Calculated properties

Formula & Symmetry & System & Theory & Remark & Result \\
\hline
D019 Fe$_3$Ga(0001) surface & P6$_3$/mmc, hexagonal & film 6.2 angstroms in thickness & r²SCAN & - & theoretical band gap 0.0 eV \\
HfSTe & P3m1, trigonal & 2D sheet, thickness 1 layer & LDA & - & E$_{vac}$ − E$_F$ 4.9 eV \\
chalcopyrite zinc germanium diphosphide(110) surface & - & film 7.8 angstroms in thickness & PBE & - & mean NN distance 2.320 Å; separation of the film's two opposite outermost atomic planes 6.505 Å; min. internuclear distance 2.243 Å \\
ordered InP$_{0.8}$Sb$_{0.2}$ & I$\bar{4}$, tetragonal & - & mBJ & - & theoretical largest spacing between adjacent energy levels near the Fermi level 1.290 eV; theoretical highest occupied to lowest unoccupied eigenvalue gap 1.290 eV \\
TiMo & Cmmm & (100) surface, 7.8 Å film & r²SCAN & doubtful: it includes the strain energy of another functional's geometry & surface formation energy 2.6 J m-2 \\
6H-zinc monosulfide & P6$_3$mc, hexagonal & substitutional gallium impurity at the zinc site (site 1 of 3), 5.56% Ga doping & PBEsol & doubtful: the moment doesn't fit the electron count, so bands are partly filled on this k-mesh & net magnetic moment of the simulation cell (spin only) 0.875 μB; maximum local spin moment 0.240 μB \\
C49 hafnium digermanide(001) surface & - & film 5.6 angstroms in thickness & PBEsol & doubtful & electronic density of states near the Fermi level (within about 0.2 eV) 0.477 states/eV per atom \\
Mg4SnGeSi2N8 & P1 & - & PBEsol & - & theoretical band gap 2.7 eV \\
antifluorite K2Se & Fm-3m & - & PBE & - & theoretical band gap 2.1 eV \\
Co$_3$Ni$_2$Si$_{10}$ & C2/m, monoclinic & neutral silicon vacancy (site 1 of 5), calculated in a cell of 45 atoms & r²SCAN & - & electronic density of states near the Fermi level (within about 0.4 eV) 0.236 states/eV per atom \\
indium(II) selenide (InSe) & - & substitutional cadmium impurity at the indium site in a sheet, 1/16 substitution & PBEsol & - & E$_{vac}$ − E$_F$ 5.4 eV \\
InGaAl4N6 & Cm, No. 8 & - & PBEsol & - & average distance d$_{avg}$ from Al to the 4 nearest atoms 1.916 Å \\